Calculated properties

Calculations on the reaction O-H* + acetone → O-(acetone·H)* on amorphous HfO2 with 6.7 OH per nm² (1.19 nm² cell) with r2SCAN+rVV10 (remark: one patch of a glass that a learned potential made) yield a Bader charge of the reacting C atom at the transition state of 1.03 e.
With rev-vdW-DF2//r2SCAN+rVV10, we obtain for tricarbonyl(trimethylenemethane)ruthenium adsorbed on a full inhibitor layer of butylphosphonic acid (bound by BuPO3H2 → PC4H10O3* + ½ H2; 5.4 per nm²) on bare Co(0001) surface (1.47 nm² cell) (remark: not checked against measurements) a molecular adsorption energy (negative if bound) of -0.28 eV.
Calculations on tricarbonyl(cycloheptatriene)molybdenum adsorbed on wurtzite CoO(0001) with 5.7 bridging OH per nm² (a model of cobalt's native oxide) (1.40 nm² cell, gas at 10 Pa) with transition-state theory on HSE06-D3(BJ)//r2SCAN+rVV10 (remark: not checked against measurements; includes a rearrangement of the surface; the adsorbed molecule has a nearly broken bond) yield a log10 of the equilibrium fractional coverage by the intact molecule, ignoring reactions (250 °C) of -2.2.
Calculations on the initial uptake of tricarbonyl(trimethylenemethane)ruthenium with no inhibitor on bare Ta(110) surface relative to amorphous SiO₂ with 4.1 OH nm⁻² (precursor at 10 Pa) with transition-state theory on r2SCAN+rVV10 (no better than guessing on published processes) (remark: this method missed its lab check on sticking probabilities; first steps on ideal surfaces, not a film's selectivity; one patch of a glass that a learned potential made; the reference surface relaxed to a lower form; the slab has a lower form; this approach missed its lab check on selectivity; uptake on Ta(110) may be too high) yield a log10 of the uptake rate on Ta(110) over that on SiO2 (150 °C) of 7.6.
With r2SCAN+rVV10, we obtain for the reaction Ru(EtCp)* + H2 → RuH* + EtCpH on amorphous WO3 with 4.1 OH per nm² (a model of tungsten's native oxide), carrying the product of O-H* + Ru(EtCp)(NC4H4) → O-Ru(EtCp)* + pyrrole (1.46 nm² cell) (remark: not checked against measurements; a structure isn't fully relaxed; one patch of a glass that a learned potential made; the reference surface relaxed to a lower form) a reaction energy (from the separated reactants to the separated products) of 3.84 eV and a desorption energy of the gaseous product of 3.53 eV.
With transition-state theory on r2SCAN+rVV10, we obtain for MoOCl4 adsorbed on α-cristobalite SiO2(101) with 4.9 NH2 per nm² (1.63 nm² cell) (remark: not checked against measurements; the slab has a lower form; the surface is metastable, as it has a lower form) a Arrhenius activation energy of molecular desorption (250 °C) of 1.16 eV, a log10 of the prefactor of molecular desorption in s⁻¹ (250 °C) of 17.6, a log10 of the rate constant of molecular desorption in s⁻¹ (150 °C) of 3.8, a log10 of the rate constant of molecular desorption in s⁻¹ (250 °C) of 6.5, a log10 of the rate constant of molecular desorption in s⁻¹ (350 °C) of 8.3 and a log10 of the rate constant of molecular desorption in s⁻¹ (450 °C) of 9.5.
Calculations on the reaction C8H20NSi* → CH2* + C7H18NSi* at a full inhibitor layer of butyl(dimethylamino)dimethylsilane (bound by SiMe2(nBu)(NMe2) → SiC8H20N* + ½ H2; 1.3 per nm²) on bare Cu(111) surface (1.48 nm² cell) with RPBE//r2SCAN+rVV10 (remark: r2SCAN+rVV10 missed its lab check on layers' densities and losses; an unconfirmed saddle; other bonds change too; the saddle may be that of another motion) yield an activation barrier of 1.70 eV.
Calculations on the reaction Ru(acac)2* + H2 → RuH(acac)* + Hacac on amorphous MoO3 with 4.1 OH per nm² (a model of molybdenum's native oxide), carrying the product of O-H* + Ru(acac)3 → O-Ru(acac)2* + Hacac (1.46 nm² cell, gas at 10 Pa) with transition-state theory on optB88-vdW//r2SCAN+rVV10 (remark: not checked against measurements; one patch of a glass that a learned potential made; the precursor's own reaction is doubtful) yield a Arrhenius activation energy of the reaction from the adsorbed state (250 °C) of 1.45 eV, a log10 of the rate constant of the reaction from the adsorbed state in s⁻¹ (250 °C) of -4.0, a log10 of the reverse rate constant in s⁻¹ (250 °C) of 2.7, a Arrhenius activation energy of desorption of the gaseous product (250 °C) of 1.94 eV, a log10 of the rate constant of desorption of the gaseous product in s⁻¹ (250 °C) of 0.0 and a log10 of the reaction probability per collision (250 °C) of -18.6.
With transition-state theory on optB88-vdW//r2SCAN+rVV10, we obtain for the reaction [C4H9S]* + MoO2Cl2 → Cl* + [C4H9S]MoO2Cl at a full inhibitor layer of butanethiol (bound by BuSH → C4H9S* + H*; 4.4 per nm²) on pristine NiSi(010) in the Pnma setting, where b is the smallest lattice parameter (1.13 nm² cell, gas at 10 Pa) (remark: not checked against measurements; from a constrained structure, not a true saddle; the products lie above the transition state; the separated products may be too high; the slab has a lower form; the top is only an upper limit; the top may be a constrained point on the way into the layer; with estimated vibrations) a log10 of the net rate per site in s⁻¹, ignoring competing reactions (400 °C) of 0.7.
Calculations on the reaction MoO2Cl2 → MoO2Cl* + Cl* at a full inhibitor layer of butanethiol (bound by BuSH → C4H9S* + ½ H2; 7.0 per nm²), less one molecule per cell, on bare Rh(111) surface (0.99 nm² cell) with optB88-vdW//r2SCAN+rVV10 (remark: not checked against measurements; its electronic state is in doubt; r2SCAN+rVV10's magnetism here may be an artefact; the reference layer relaxed to a lower form) yield a transition-state energy (relative to the separated reactants) of 1.19 eV, an activation barrier (from the adsorbed state) of 2.00 eV and a reaction energy (from the separated reactants to the adsorbed products) of 1.19 eV.
Calculations on the reaction CoCp2 → C10H9Co* + H* (by C-H scission; CoCp2 = bis(cyclopentadienyl)cobalt) at a full inhibitor layer of acetylacetone (enol) (bound by Hacac → C5H7O2* + ½ H2; 2.5 per nm²), less one molecule per cell, on bare Ru(0001) surface (1.57 nm² cell) with optB88-vdW//r2SCAN+rVV10 (remark: not checked against measurements) yield a transition-state energy (relative to the separated reactants) of -0.95 eV, an activation barrier (from the adsorbed state) of 0.31 eV, a shift of the transition-state energy by the inhibitor (inhibited less uninhibited surface, each at its best site) of 0.33 eV and a reaction energy (from the separated reactants to the adsorbed products) of -1.33 eV.
With transition-state theory on optB88-vdW//r2SCAN+rVV10, we obtain for RuO4 adsorbed on a full inhibitor layer of hexanethiol (bound by HexSH → C6H13S* + ½ H2; 5.6 per nm²) on TiN (100), bare (1.78 nm² cell, gas at 10 Pa) (remark: not checked against measurements; with estimated vibrations) a log10 of the equilibrium fractional coverage by the intact molecule, ignoring reactions (250 °C) of -6.6.
Calculations on the reaction Mo(NtBu)2(NMe2)2 → MoC12H30N4(H)* (in which the surface's Si-H bond parts, with what it took from the surface in brackets; Mo(NtBu)2(NMe2)2 = bis(tert-butylimido)bis(dimethylamido)molybdenum) on H/Si(100)-(2×1) at one H per dimer atom (2.36 nm² cell, gas at 10 Pa) with transition-state theory on rev-vdW-DF2//r2SCAN+rVV10 (remark: this method missed its lab check on sticking probabilities; from a constrained structure, not a true saddle; other bonds change too; the product can fall back, so it assumes a further step that takes 1 s; with estimated vibrations) yield a log10 of the net rate per site in s⁻¹, ignoring competing reactions (150 °C) of -11.5, a log10 of the net rate per site in s⁻¹, ignoring competing reactions (250 °C) of -12.3, a log10 of the net rate per site in s⁻¹, ignoring competing reactions (350 °C) of -12.8 and a log10 of the net rate per site in s⁻¹, ignoring competing reactions (450 °C) of -13.1.
Calculations on the reaction Mo(NtBu)2(NMe2)* + H2 → MoH(NtBu)(NHtBu)(NMe2)* on hydroxylated monoclinic ZrO2(-111), with 4.5 bridging OH per nm², carrying the product of O-H* + Mo(NtBu)2(NMe2)2 → O-Mo(NtBu)2(NMe2)* + HNMe2 (1.33 nm² cell, gas at 10 Pa) with transition-state theory on r2SCAN+rVV10 (remark: not checked against measurements; the product can fall back, so it assumes a further step that takes 1 s; with estimated vibrations) yield a log10 of the net rate per site in s⁻¹, ignoring competing reactions (150 °C) of -17.4, a log10 of the net rate per site in s⁻¹, ignoring competing reactions (250 °C) of -14.3, a log10 of the net rate per site in s⁻¹, ignoring competing reactions (350 °C) of -13.8 and a log10 of the net rate per site in s⁻¹, ignoring competing reactions (450 °C) of -13.6.
Calculations on the reaction Ru(acac)3 → Ru(acac)2* + acac* (Ru(acac)3 = tris(acetylacetonato)ruthenium) on OH-terminated amorphous Al₂O₃ (7.2 OH nm⁻²) (2.22 nm² cell) with HSE06-D3(BJ)//r2SCAN+rVV10 (remark: r2SCAN+rVV10 missed its lab check on barriers; a lower, reacted state exists; one patch of a glass that a learned potential made; the slab has a lower form) yield an activation barrier (from the adsorbed state) of 2.09 eV.
Calculations on acetylacetone (enol) adsorbed on bare cubic TaN(100), distorted (1.54 nm² cell) with r2SCAN+rVV10 (remark: a structure isn't fully relaxed; the ideal slab's distortion is peculiar to this cell) yield a shortest distance from the molecule's O to the surface's Ta of 2.08 Å, a shortest distance from the molecule's C to the surface's Ta of 2.30 Å, an elongation of the molecule's most stretched C-O bond on adsorption of 16 % and a net Bader charge of the adsorbed molecule of -1.18 e.
Calculations on WCl5 adsorbed on a full inhibitor layer of aniline (bound by aniline → C6H6N* + ½ H2; 2.7 per nm²), less one molecule per cell, on bare W(110) (1.48 nm² cell) with transition-state theory on rev-vdW-DF2//r2SCAN+rVV10 (remark: not checked against measurements; with estimated vibrations) yield a Arrhenius activation energy of molecular desorption (400 °C) of 4.49 eV, a log10 of the rate constant of molecular desorption in s⁻¹ (250 °C) of -25.7, a log10 of the rate constant of molecular desorption in s⁻¹ (400 °C) of -16.0 and a log10 of the rate constant of molecular desorption in s⁻¹ (550 °C) of -9.9.
Calculations on the reaction MoCl5 → MoCl3* + Cl* + Cl* (in which further bonds part too) on bare tetragonal W₂N(001), β-Mo₂N-type (1.46 nm² cell, gas at 10 Pa) with transition-state theory on optB88-vdW//r2SCAN+rVV10 (remark: r2SCAN+rVV10 missed its lab check on sticking probabilities; its electronic state is in doubt; the slab has a lower form) yield a Arrhenius activation energy of the reaction from the adsorbed state (250 °C) of 0.38 eV, a log10 of the rate constant of the reaction from the adsorbed state in s⁻¹ (250 °C) of 9.4 and a log10 of the forward rate per site in s⁻¹, ignoring the reverse reaction (250 °C) of 4.1.
Calculations on the reaction C2H2N3* + H2O → triazole + OH* at a full inhibitor layer of 1,2,4-triazole (bound by triazole + NH2* → C2H2N3* + NH3; 3.4 per nm²) on a-Si₃N₄ with 4.3 NH₂/nm² and 4.3 NH/nm² (1.16 nm² cell) with r2SCAN+rVV10 (remark: this method missed its lab check on layers' densities and losses; its edge-sharing tetrahedra may be unusually reactive; one patch of a glass that a learned potential made; the slab has a lower form) yield a reaction energy (from the separated reactants to the adsorbed products) of -1.30 eV, a reaction energy (from the separated reactants to the separated products) of -0.28 eV and a desorption energy of the gaseous product of 1.02 eV.
Calculations on the reaction O-H* + Mo(MeCp)(CO)2(NO) → O-Mo(CO)2(NO)* + MeCpH (Mo(MeCp)(CO)2(NO) = dicarbonyl(methylcyclopentadienyl)(nitrosyl)molybdenum) on OH-terminated amorphous Ta₂O₅ (4.7 OH nm⁻²) (1.27 nm² cell) with ωB97M-V//r2SCAN+rVV10 (remark: not checked against measurements; one patch of a glass that a learned potential made; the slab has a lower form) yield a reaction energy (from the separated reactants to the separated products) of -0.32 eV and a reaction energy (from the separated reactants to the separated products, with the surface annealed) of -0.67 eV.
Calculations on the reaction O-H* + Hf(NEtMe)4 → O-Hf(NEtMe)3* + HNEtMe (Hf(NEtMe)4 = tetrakis(ethylmethylamido)hafnium) on hydroxylated (0001) face of hexagonal wurtzite ZnO with OH in bridging positions at 5.6 groups per nm² (1.08 nm² cell, gas at 10 Pa) with transition-state theory on rev-vdW-DF2//r2SCAN+rVV10 (remark: not checked against measurements; other bonds change too; the polar slab has an unscreened field; with estimated vibrations) yield a Arrhenius activation energy of desorption of the gaseous product (250 °C) of 0.36 eV and a log10 of the rate constant of desorption of the gaseous product in s⁻¹ (250 °C) of 12.5.